Computed values

[PET-OMat-S (machine-learned potential)] tetragonal CoPt3Fe12 [P4/mmm] (remark: without LO-TO splitting): maximum zone-center phonon frequency (no LO-TO splitting) = 280 1/cm
[rVV10] C12H16NiO2S8 [P-1], at 2 GPa (remark: without LO-TO splitting): maximum zone-center phonon frequency (no LO-TO splitting) = 3055 1/cm
[PBEsol] monoclinic Ti3B2O [C2/m] (remark: without LO-TO splitting): maximum zone-center phonon frequency (no LO-TO splitting) = 686 1/cm
[PET-OMat-S (machine-learned potential)] triclinic MgAg2SiTe3S [P1] (remark: without LO-TO splitting): maximum zone-center phonon frequency (no LO-TO splitting) = 429 1/cm
[rVV10] triclinic C10H34N4Rb2O22P4 [P-1] (remark: without LO-TO splitting): maximum zone-center phonon frequency (no LO-TO splitting) = 3547 1/cm
[r2SCAN] alpha′-Ag3In [Pm-3m] (remark: without LO-TO splitting): maximum zone-center phonon frequency (no LO-TO splitting) = 148 1/cm
[LDA] orthorhombic RuSb4 [C2221] (remark: without LO-TO splitting): maximum zone-center phonon frequency (no LO-TO splitting) = 236 1/cm
[WC] cubic LaIn3 [Pm-3m], fixed CaIn3 cell (remark: without LO-TO splitting): maximum zone-center phonon frequency (no LO-TO splitting) = 157 1/cm